DFT results

cubic SnSi3C4 [P-43m] was studied in PBE0@PBE, where its calculated direct gap Eg,dir equals 3.155 eV.